| formula | case | theory | remark | result |
|---|---|---|---|---|
| InGaZnO4 (amorphous, quench rate = 270 K/ps) | Ga atom (bonded to 5 O; 3.59 Å from the defect) at interstitial H (charge -1; as H on metal; nearest metals Ga at 1.7 Å, In at 2.3 Å, Ga at 2.5 Å, Ga at 2.6 Å and Zn at 3.1 Å) | HSE06 on r2SCAN geometries | such values missed their lab check; a learned potential made the glass; usually not the lowest form at this charge | nuclear quadrupole coupling constant C_Q of ⁷¹Ga 15.9 MHz |
| amorphous Ga2O3 | Ga atom (bonded to 4 O at 1.87 to 1.91 Å), defect-free, quenched sample 3 | DFT-r2SCAN | such values missed their lab check; a learned potential made the glass | nuclear quadrupole coupling constant C_Q of ⁷¹Ga 12.7 MHz; electric-field-gradient (EFG) asymmetry η 0.36 |